{"compound": "Y2RuIrGe2", "space_group": "Pmc21", "system": "193Ir Mössbauer effect", "method": "DFT-r2SCAN", "δIS (Ir, rel. to Ir metal) [mm/s]": 0.00}
{"compound": "La4Ir", "space_group": "I41/amd", "system": "193Ir Mössbauer effect", "method": "DFT-r2SCAN", "δIS (Ir, rel. to Ir metal) [mm/s]": 3.12}
{"compound": "Sr3Ir2Ge3", "space_group": "Cmcm", "system": "193Ir Mössbauer effect", "method": "DFT-r2SCAN", "δIS (Ir, rel. to Ir metal) [mm/s]": 0.66}
{"compound": "SrIr2Al3", "space_group": "Cmcm", "system": "193Ir Mössbauer effect", "method": "DFT-r2SCAN", "δIS (Ir, rel. to Ir metal) [mm/s]": 0.36}
{"compound": "K3Ba3IrO8", "space_group": "R-3m", "system": "193Ir Mössbauer spectrum", "method": "DFT-r2SCAN", "δIS (Ir, rel. to Ir metal) [mm/s]": 1.18}
{"compound": "Y3IrPdAl2Sn2", "space_group": "Amm2", "system": "193Ir Mössbauer effect", "method": "DFT-r2SCAN", "δIS (Ir, rel. to Ir metal) [mm/s]": 1.10}
{"compound": "La2Mg4IrAu", "space_group": "Amm2", "system": "193Ir Mössbauer effect", "method": "DFT-r2SCAN", "δIS (Ir, rel. to Ir metal) [mm/s]": 1.52}
{"compound": "Ni8IrS8", "space_group": "Fm-3m", "system": "193Ir Mössbauer spectrum", "method": "DFT-r2SCAN", "δIS (Ir, rel. to Ir metal) [mm/s]": -1.04, "quadrupole splitting ΔEQ of Ir [mm/s]": 0.00}
{"compound": "ZrIr4Ga3", "space_group": "P4/mmm", "system": "193Ir Mössbauer spectrum", "method": "DFT-r2SCAN", "δIS (Ir, rel. to Ir metal) [mm/s]": -0.47}
{"compound": "Y3Ir2Ge2", "space_group": "Pbcm", "system": "193Ir Mössbauer effect", "method": "DFT-r2SCAN", "δIS (Ir, rel. to Ir metal) [mm/s]": 0.76}
{"compound": "Rh2IrPt9", "space_group": "P4/mmm", "system": "193Ir Mössbauer effect", "method": "DFT-r2SCAN", "δIS (Ir, rel. to Ir metal) [mm/s]": -0.71}
{"compound": "Ir2HfGa", "space_group": "I4/mmm", "system": "193Ir Mössbauer effect", "method": "DFT-r2SCAN", "δIS (Ir, rel. to Ir metal) [mm/s]": -0.02}
{"compound": "Li2MnIrO6", "space_group": "C2", "system": "193Ir Mössbauer effect", "method": "DFT-r2SCAN", "δIS (Ir, rel. to Ir metal) [mm/s]": 0.79}
{"compound": "Sc2Ni3IrSi4", "space_group": "P-4m2", "system": "193Ir Mössbauer effect", "method": "DFT-r2SCAN", "δIS (Ir, rel. to Ir metal) [mm/s]": 0.52}
{"compound": "MgIrTaO6", "space_group": "P42nm", "system": "193Ir Mössbauer spectrum", "method": "DFT-r2SCAN", "δIS (Ir, rel. to Ir metal) [mm/s]": -0.21}
{"compound": "Hf2Fe2Ir2GaAl", "space_group": "P-4m2", "system": "193Ir Mössbauer effect", "method": "DFT-r2SCAN", "δIS (Ir, rel. to Ir metal) [mm/s]": 0.64}
{"compound": "RhIrGa2", "space_group": "P4/mmm", "system": "193Ir Mössbauer effect", "method": "DFT-r2SCAN", "δIS (Ir, rel. to Ir metal) [mm/s]": -1.17}
{"compound": "AcIrH4", "space_group": "C2/c", "system": "193Ir Mössbauer effect", "method": "DFT-r2SCAN", "δIS (Ir, rel. to Ir metal) [mm/s]": 1.04}
{"compound": "Ba2IrN", "space_group": "I-42d", "system": "193Ir Mössbauer effect", "method": "r2SCAN+rVV10", "δIS (Ir, rel. to Ir metal) [mm/s]": 1.93}
{"compound": "YIr2Al5", "space_group": "Immm", "system": "193Ir Mössbauer effect", "method": "DFT-r2SCAN", "δIS (Ir, rel. to Ir metal) [mm/s]": 1.32}
{"compound": "TiIrSe4", "space_group": "C2/m", "system": "193Ir Mössbauer spectrum", "method": "r2SCAN+rVV10", "δIS (Ir, rel. to Ir metal) [mm/s]": -0.82}
{"compound": "Y2IrPtSi4", "space_group": "Amm2", "system": "193Ir Mössbauer spectrum", "method": "DFT-r2SCAN", "δIS (Ir, rel. to Ir metal) [mm/s]": 1.05}
{"compound": "CaIrSn", "space_group": "P4/nmm", "system": "193Ir Mössbauer effect", "method": "r2SCAN+rVV10", "δIS (Ir, rel. to Ir metal) [mm/s]": -0.59}
{"compound": "La5IrAu2", "space_group": "Pbam", "system": "193Ir Mössbauer effect", "method": "DFT-r2SCAN", "δIS (Ir, rel. to Ir metal) [mm/s]": 3.73}